DFT results

r²SCAN with HSE06's shift predicts that glassy Zn–Ga–Ge–O (17.2 at.% Zn, 11.9 at.% Ga, 11.9 at.% Ge and 58.9 at.% O) (remark: a learned potential made the glass) has a refractive index at 633 nm of 1.880.
r²SCAN with HSE06's shift gives glassy Zn–Ga–In–O (32 at.% Zn, 11.6 at.% Ga, 2.8 at.% In and 53.6 at.% O) (remark: a learned potential made the glass) a refractive index at 633 nm of 1.988.
r²SCAN with HSE06's shift gives glassy Zn–Hf–O (35.7 at.% Zn, 9.5 at.% Hf and 54.8 at.% O) (remark: a learned potential made the glass) a refractive index at 633 nm of 2.034.
r²SCAN with HSE06's shift gives amorphous Zn77Ge23 oxide (remark: a learned potential made the glass) a refractive index at 633 nm of 1.955.
r²SCAN with HSE06's shift gives glassy Zn–W–Ga–O (30.5 at.% Zn, 8.2 at.% W, 2.5 at.% Ga and 58.8 at.% O) (remark: a learned potential made the glass) a refractive index at 633 nm of 1.950.
r²SCAN with HSE06's shift predicts that glassy SiCN:H (17 at.% Si, 19 at.% C, 18 at.% N and 46 at.% H, mass density 2.296 g cm⁻³) (remark: a learned potential made the glass; this method failed a lab check: refractive index) has a refractive index at 633 nm of 1.953.
r²SCAN with HSE06's shift gives glassy Si–Al–La–O (13.8 at.% Si, 13 at.% Al, 10.4 at.% La and 62.8 at.% O) (remark: a learned potential made the glass) a refractive index at 633 nm of 1.735.
r²SCAN with HSE06's shift gives glassy Zn–In–Si–O (29.5 at.% Zn, 8.9 at.% In, 6.2 at.% Si and 55.4 at.% O) (remark: a learned potential made the glass) a refractive index at 633 nm of 1.959.
r²SCAN with HSE06's shift gives glassy SiCOH (atomic ratio Si:C:O:H = 17:28:10:45, mass density 2.309 g cm⁻³) (remark: a learned potential made the glass; this method failed a lab check: refractive index) a refractive index at 633 nm of 2.016.
r²SCAN with HSE06's shift gives glassy Si$_{54}$C$_{46}$ (at.%, 2.253 g/cc) (remark: a learned potential made the glass; this method failed a lab check: refractive index) a refractive index at 633 nm of 2.916.
r²SCAN with HSE06's shift gives glassy Ga–Zn–O (32.6 at.% Ga, 9.2 at.% Zn and 58.2 at.% O) (remark: a learned potential made the glass) a refractive index at 633 nm of 1.902.
r²SCAN with HSE06's shift gives glassy Zn–Al–Si–Sn–O (21.3 at.% Zn, 8.4 at.% Al, 7.9 at.% Si, 4.2 at.% Sn and 58.2 at.% O) (remark: a learned potential made the glass) a refractive index at 633 nm of 1.781.